Within r²SCAN, YAlN2 [Pna21] is found to have a bulk modulus B of 155 GPa.
Within r2SCAN+U, Au11O26V6 [P-1] is found to have a bulk modulus B of 54 GPa.
Within r²SCAN, Mo2Nb3Ru [P-3m1] is found to have a bulk modulus B of 234 GPa.
Al [Fm-3m] was studied in r²SCAN, where its bulk modulus B equals 93 GPa. In experiments on it, the bulk modulus is 75.5 GPa (293 K).
kesterite Ag2GeS4Zn [I-4] was studied in r2SCAN+rVV10, where its bulk modulus B equals 69 GPa.
Within r²SCAN, low-temperature phase BiMn [P6_3/mmc] is found to have a bulk modulus B of 49 GPa.
AgInLi2 [F-43m] was studied in r²SCAN, where its bulk modulus B equals 49 GPa.
Within r²SCAN, C2Sc2W [C2/m] is found to have a bulk modulus B of 156 GPa.
La2Cu2Sn [P4/mbm] was studied in r²SCAN, where its bulk modulus B equals 63 GPa.
Mg2PdIn [F-43m] was studied in r²SCAN, where its bulk modulus B equals 81 GPa.
Within r2SCAN+rVV10, InGa2Te3 [C2/m] is found to have a bulk modulus B of 23 GPa.
Within r²SCAN, ScHfPd6 [P63/mmc] is found to have a bulk modulus B of 177 GPa.
Within r2SCAN+rVV10, Cd2ZnSe3 [Imm2] is found to have a bulk modulus B of 58 GPa.
Al2SSe2 [Cc] was studied in r²SCAN, where its bulk modulus B equals 33 GPa.
Within r2SCAN+rVV10, InLiMg2Te4 [I-42m] is found to have a bulk modulus B of 33 GPa.
Within r²SCAN, Ge3O8Zn2 [C2/m] is found to have a bulk modulus B of 165 GPa.